Simulation summary

FeCoSi (P3m1), +2% biaxial strain in the (11-20) plane | MGGAC | net magnetization: 1.01 μB per atom
TiNbCo3Al3 (Pmm2) | BLYP | net magnetization: 0.24 μB per atom
intermetallic Ti₃WRu₃Co (P4mm) | TM | net magnetization: 0.24 μB per atom
intermetallic Fe₅CoAl₂ (Pbam), on the lattice of Fe5CoGa2 | r2SCAN | net magnetization: 1.75 μB per atom
thulium manganese germanide (TmMn₂Ge₂) (I4/mmm) | PBEsol+U+SOC | net magnetization: 1.05 μB per atom
CdMnSe2 (Cm), +0.8% biaxial strain in the (001) plane | r2SCAN | net magnetization: 0.00 μB per atom
VOF₂ (vanadium oxydifluoride) (Imm2), spins up-up-down-down | B3LYP | net magnetization: 0.00 μB per atom
intermetallic Ni₈Mg (I4/mmm), on the lattice of Ni8Al | HSE06 | net magnetization: 0.61 μB per atom
SrMo2O4 (Imma) | PBEsol | net magnetization: 0.00 μB per atom
SrCaNi4F12 (C2/m), +2% biaxial strain in the (001) plane, other dimensions held | HSE06 | net magnetization: 0.44 μB per atom
Cs₂PuCl₆ (dicesium hexachloroplutonate) (P3̄m1) | HLE17 | net magnetization: 0.44 μB per atom
SiMnSe₄ (C2/m) | r2SCAN | net magnetization: 0.49 μB per atom